Crystal  Symmetry  Case  Theory  Remark  Result
amorphous Ga-Zn mixed oxide with a molar Ga-to-Zn ratio of 2:1  -  Ga atom (bonded to 4 O at 1.85 to 1.90 Å), defect-free, quenched sample 8  LAK on r²SCAN geometries  such values missed their lab check; a learned potential made the glass  ⁷¹Ga C_Q -15.8 MHz
perovskite CaTiO3 with 2 Sr for Ca and 2 Zr for Ti in 8 formula units  -  one quasi-random cell, stress-free, space group Cc  r²SCAN+rVV10  not checked against measurements  proportion of the valence band edge derived from oxygen states 0.95; Ti-projected weight of the conduction band edge 0.85; Zr-projected weight of the conduction band edge 0.06; O-projected weight of the conduction band edge 0.05
surface reaction SiH2Cl2(ads) → SiHCl2(ads) + H(ads) on Ni/Si-terminated NiSi(111) initially covered with PF3 at 2.6 per nm²  -  1.16 nm² cell  rev-vdW-DF2  this method missed its lab check on clean surfaces' barriers; the barrier may be too high, as the path starts above the reactants' lowest state; the layer rearranges into a higher form than its reference, and a lower one may exist; it binds differently on the clean surface  ΔE_a,app (covered − clean), with gas-phase reference states 0.53 eV
first intermediate of H3PO4-assisted hydrolysis of the Si-N bond of the SiCN cluster model Si(OH)3-NHSi(CH3)3 in aqueous solution  -  3 further explicit waters, etchant at 1 mol/L, associative path; at this point: adduct  B3LYP-D4/C-PCM  -  length of the Si–N bond to the leaving group 1.924 Å
amorphous In-Ga mixed oxide with a molar In-to-Ga ratio of 1:5  -  Ga atom (bonded to 4 O; 3.93 Å from the defect) at an O vacancy holding one H (charge +1; as H on metal; the missing O was bonded to 3 Ga; nearest metals Ga at 2.0 Å, Ga at 2.1 Å, Ga at 2.2 Å, In at 3.5 Å and In at 3.7 Å)  LAK on r²SCAN geometries  such values missed their lab check; a learned potential made the glass  ⁷¹Ga C_Q 15.0 MHz
Y,Ta-codoped polar orthorhombic Hf0.5Zr0.5O2 (Pca2₁) with 6.25% Y and 6.25% Ta on the cation sites  -  (001) film at 0% biaxial strain, one quasi-random Hf14Zr14Y2Ta2O64 cell, uniform polarization reversal with oxygen crossing the cation planes, through Pbcm  r2SCAN  the same calculation in r2SCAN+rVV10 missed its lab check; real films switch at far lower fields  E_c,int from the path's maximum slope, forward direction 16.8 MV/cm; intrinsic coercive field from the maximum slope of the switching path, backward 16.9 MV/cm
aluminum (Al)  Fm-3m  Ag randomly substituted for Al, 5.8 per 100 lattice sites, atoms at rest, averaged over directions  PBEsol + Kubo-Greenwood  -  residual resistivity ρ_0 5.2 uOhm cm; specific residual resistivity of the defects ρ_0/c 0.90 μΩ cm per % of sites
ceria (CeO2)  Fm-3m  Ir on Ce's site  DD-RSH-CAM  this charge state isn't settled  r_min(Ir–O), charge state q = +7 1.84 Å; off-center distance of the Ir dopant, charge state +7 0.60 Å; r_min(Ir–O), charge state q = +6 1.86 Å; off-center distance of the Ir dopant, charge state +6 0.56 Å; r_min(Ir–O), charge state q = +4 1.83 Å; off-center distance of the Ir dopant, charge state +4 0.34 Å
monoclinic hafnium dioxide  P21/c  nitrogen–nitrogen defect pair (N_O–N_O), on the O site with 3 Hf neighbours at a mean 2.08 Å and the O site with 3 Hf neighbours at a mean 2.08 Å, net spin 2 μB at charge +2 and 1 μB at charge +1  DD-r²SCAN + one-dimensional multiphonon theory with HSE06 coupling  the spin is unsure; the host also self-traps holes; such values missed their lab check badly, and real capture can be far faster  σ_p (direct multiphonon, 300 K, q = +1) 2.1e-23 cm²
gas-phase dissociative ionization e⁻ + BMe2(acac) → BMe(acac) + CH3⁺ + 2 e⁻  -  acac: acetylacetonato  CCSD(T)//ωB97X-D3(BJ)  not checked against measurements  thermochemical threshold E_th(0 K) 12.07 eV
the aqueous equilibrium [Ag(C2H7NO)(H2O)]⁺ + C2H7NO ⇌ [Ag(C2H7NO)2]⁺ + H2O  -  ligand, in any protonation state: ethanolamine  PBE0-D3(BJ)/SMD//B3LYP-D4 with 12 explicit outer waters  the same calculation in ωB97M-V/SMD missed its lab check; the method's mean absolute error on like measurements is 3.3 log units  base-10 logarithm of the binding constant K at 25 °C 4.1
AlI3 adsorbed on Al-terminated Al3Ti(110) precovered with 8.6 Br per nm²  -  1.4 nm² cell  rev-vdW-DF2  the surface itself rearranges; the layer rearranges into a lower form than its reference; an adsorbed state may be short-lived; it may split as it lands; the layer has a lower arrangement that the search missed; may include a further rebuilding of the surface  net QTAIM charge on the adsorbate 0.03 e; adsorbate-induced work function change 0.81 eV; top harmonic vibrational frequency of the adsorbed species 379 cm-1